DFT results

Formula, Space group, System, Theory, Mean lattice thermal conductivity at 300 K by the Boltzmann equation in a learned potential [W/(m K)], Lattice thermal conductivity in its best direction at 300 K by the Boltzmann equation in a learned potential [W/(m K)], Lattice thermal conductivity in its worst direction at 300 K by the Boltzmann equation in a learned potential [W/(m K)], Ratio of the best direction's lattice thermal conductivity to the worst's at 300 K by the Boltzmann equation in a learned potential, Mean lattice thermal conductivity with one isotope of each element at 300 K by the Boltzmann equation in a learned potential [W/(m K)], "Mean width of the phonons, as a share of their frequency, at 300 K by the Boltzmann equation in a learned potential [%]"
Mg1 S3 Si1, "C222, no. 21", temperature: 300, Boltzmann equation in PET-MAD (on a structure that the potential relaxed and DFT didn't), 8.70, 11.20, 6.10, 1.84, 8.90, 0.8
Cu1 O3 Rb1 Te1, "P2₁/m, no. 11", temperature: 300, "Boltzmann equation in PET-MAD, on a structure that the potential relaxed and DFT didn't", 0.73, 0.98, 0.49, 2.01, 0.74, 5.4